DFT results

Q: What does r²SCAN+rVV10 give for a (001)-oriented orthorhombic Ni$_{22}$Ge$_{7}$Se$_{4}$ surface (Amm2)?
A: The surface energy is 0.17 J/m^2.

Q: What does r²SCAN give for a (101)-oriented orthorhombic SrY$_{2}$PO$_{2}$N$_{3}$ surface (Fmm2)?
A: The surface energy is 1.50 J/m^2.

Q: What does r²SCAN give for a (103)-oriented tetragonal TaWSi$_{4}$ surface (P4/mmm)?
A: The surface energy is 2.34 J/m^2.

Task: estimate the r²SCAN result for a (201)-oriented orthorhombic Pt$_{2}$Zn surface (Pmma).
Answer: surface energy 1.64 J/m^2

Task: estimate the r²SCAN result for a (01$\bar{1}$2)-oriented rhombohedral NaCaAlTeO$_{6}$ surface (R3) (remark: may be polar).
Answer: surface energy 1.51 J/m^2

Q: What does r²SCAN+rVV10 give for a (010)-oriented orthorhombic Pd$_{3}$Cu$_{2}$Au$_{4}$Sn surface (Cmmm)?
A: The surface energy is 1.25 J/m^2.

Task: estimate the r²SCAN+rVV10 result for a (102)-oriented tetragonal CuAlSi$_{2}$P$_{4}$ surface (I$\bar{4}$) (remark: may be polar).
Answer: surface energy 1.22 J/m^2

Q: What does r²SCAN+rVV10 give for the (110) surface of Cs12(HF)(SH)6(SeH)4Te (Pm)?
A: The surface energy is 0.26 J/m^2.

Task: estimate the r²SCAN result for a (111)-oriented triclinic Dy$_{15}$AsO$_{24}$ surface (P1).
Answer: surface energy 1.09 J/m^2

Task: estimate the r²SCAN+rVV10 result for the (112) surface of MgCdTe2 (P-4m2).
Answer: surface energy 0.42 J/m^2

Q: What does r²SCAN give for the (21-30) surface of ZrVZn4 (P63mc)?
A: The surface energy is 1.79 J/m^2.

Q: What does r²SCAN+rVV10 give for a (102)-oriented tetragonal CsPtGa$_{4}$Sn$_{2}$ surface (P4/mmm)?
A: The surface energy is 0.47 J/m^2.

Q: What does r²SCAN give for a (111)-oriented cubic TaNbWOs surface (F$\bar{4}$3m)?
A: The surface energy is 3.48 J/m^2.

Q: What does r²SCAN+rVV10 give for a (105)-oriented orthorhombic Sc$_{5}$AsS$_{4}$ surface (Immm)?
A: The surface energy is 0.82 J/m^2.

Q: What does r²SCAN+rVV10 give for a (101)-oriented monoclinic W$_{3}$SeS$_{5}$ surface (Cc)?
A: The surface energy is 1.32 J/m^2.

Task: estimate the r²SCAN+rVV10 result for the (110) facet of tetragonal Na$_{3}$O(N$_{3}$) (P4/mbm).
Answer: surface energy 0.39 J/m^2

Q: What does r²SCAN give for a (102)-oriented tetragonal MnFe$_{5}$Al$_{2}$ surface (P$\bar{4}$m2)?
A: The surface energy is 1.95 J/m^2.

Q: What does r²SCAN give for a (110)-oriented tetragonal Ca$_{24}$Sn$_{3}$XeO$_{32}$ surface (P4/mmm)?
A: The surface energy is 1.38 J/m^2.

Task: estimate the r²SCAN+U result for a (301)-oriented tetragonal Li$_{3}$MoO$_{4}$ surface (I$\bar{4}$2m).
Answer: surface energy 0.80 J/m^2

Q: What does r²SCAN+U+rVV10 give for a (112)-oriented triclinic Cu$_{3}$Ta$_{2}$O$_{8}$ surface (P$\bar{1}$)?
A: The surface energy is 1.15 J/m^2.

Task: estimate the r²SCAN+rVV10 result for a (11$\bar{2}$0)-oriented cinnabar mercury telluride surface.
Answer: surface energy 0.35 J/m^2

Task: estimate the PBEsol result for the (11-21) surface of Sc2B3C (P6/mmm).
Answer: surface energy 2.79 J/m^2

Task: estimate the r²SCAN result for a (211)-oriented orthorhombic LiTl$_{11}$Pa$_{4}$F$_{32}$ surface (Imm2).
Answer: surface energy 0.16 J/m^2

Task: estimate the r²SCAN result for a (001)-oriented tetragonal AgAlHfSe$_{4}$ surface (P4$_{1}$22).
Answer: surface energy 0.43 J/m^2